formula & space group & functional & remark & energy of mixing from BeO and BeTe in the P63mc structure [meV/atom] \\
\hline
Be$_6$TeO$_5$ & P31m, no. 157 & r²SCAN & doubtful: the cell and its end members may not have kept one structure & 435.5 \\